First-principles data

| crystal | case | functional | remark | result |
|---|---|---|---|---|
| α-cristobalite SiO$_{2}$(101) at a single-silanol coverage of 4.9 groups/nm² | etch step (*O)2TiF2 + HF(g) + H2O(g) → (*O)TiF3 + *OH + H2O(g) (HF breaking the Ti-O back bond, with H2O as the proton's relay; once the site has reacted with 1 HF; Ti in place of the reacting Si atom; the site also has a dative bond to *OH), 1.63 nm² surface cell | r²SCAN+rVV10 | - | ZPE correction to the activation energy from the adsorbed state 0.02 eV; zero-point energy difference, transition state minus isolated reactants 0.19 eV; zero-point vibrational energy (ZPVE) correction to the coadsorption energy of the two unreacted molecules 0.17 eV; ΔZPE of reaction (isolated reactants to isolated products) 0.10 eV |
| Si(100)-(2×1), with one H on each dimer atom | reaction Si-H* + Ir(acac)3 → Si-Ir(acac)2* + Hacac (ligand exchange on a hydrogen-ended surface), 1.18 nm² cell | r²SCAN+rVV10 | crowded by its periodic images | zero-point energy correction to the activation energy from the adsorbed state -0.05 eV |